Simulation summary

When monoclinic Cd2Ca3As4 (space group C2/m) is calculated with PBEsol, the ΔE_f is -0.80 eV/atom.

When monoclinic Te4Sb3AsI4 (space group Cm) is calculated with LDA, the ΔE_f is -0.36 eV/atom.

When MnInAl (space group P42/mmc) is calculated with HSE06 (remark: not the ground state; doubtful), the ΔE_f is 0.09 eV/atom.

When hexagonal MoZrHfN3 (space group P6_3mc) is calculated with OFR2, the ΔE_f is -1.36 eV/atom.

We ran AM05 on BeZnPb2P2As2 (space group P1) (remark: doubtful: it includes the strain energy of another functional's geometry) and found that its ΔE_f is 0.02 eV/atom.

When ScZn2 (space group P6/mmm) is calculated with HSE06, the ΔE_f is -0.38 eV/atom.

When tetragonal Ag2SeI4 (space group I4/m) is calculated with MACE-MPA-0 (machine-learned potential), the ΔE_f is -0.26 eV/atom.

We ran r2SCAN on Ba4SSe3 (space group Cmmm) and found that its ΔE_f is -2.40 eV/atom.

When monoclinic Mg4SbPN6 (space group Cm) is calculated with LAK (remark: doubtful: it includes the strain energy of another functional's geometry), the ΔE_f is -0.83 eV/atom.

We ran HSE06 on monoclinic ScTeSe (space group Cm) and found that its ΔE_f is -1.30 eV/atom.

When orthorhombic InGaLu3N5 (space group Imm2) is calculated with r2SCAN, the ΔE_f is -1.18 eV/atom.

We ran r2SCAN on tetragonal PbSiS4 (space group I-4) and found that its ΔE_f is -0.45 eV/atom.